Simulation summary

Task: estimate the PBEsol on HSE06 geometries result for Y on Hf's site next to interstitial H in HfSiO4 (I41/amd) (charge +1, spin 1/2, about C1 symmetry, nucleus: Si with 4 O at 1.60 to 1.68 Å, 1.68 Å from the atom with the most spin) (remark: the isotropic part lacks core polarization).
Answer: isotropic ²⁹Si hyperfine coupling a 14.2 MHz and axial ²⁹Si hyperfine coupling b (A∥ = a + 2b) -0.42 MHz

Q: What does PBEsol (partly with r2SCAN force constants) + T-matrix and Boltzmann transport give for lanthanum substituting for indium (La(In)) in c-indium sesquioxide (C2 site of the In sublattice, net charge +2, ignoring scattering by free electrons and holes) (remark: the same calculation in r2SCAN missed its lab check on dopants that give free carriers; the defect's scattering is probably a little low; rough, as an atom is too loosely held to be harmonic)?
A: The threshold defect concentration (lowering the lattice thermal conductivity at 300 K by 10%) is 8.6e+18 cm⁻³ and the threshold defect concentration (lowering the lattice thermal conductivity at 300 K by 50%) is 1.6e+20 cm⁻³.